Calculated properties

crystal, symmetry, functional, elastic tensor component C44 [GPa], elastic tensor component C55 [GPa], elastic tensor component C66 [GPa]
orthorhombic Ca3Zn2Sn, "Cmmm, orthorhombic", r2SCAN, 36.9, 38.3, 7.0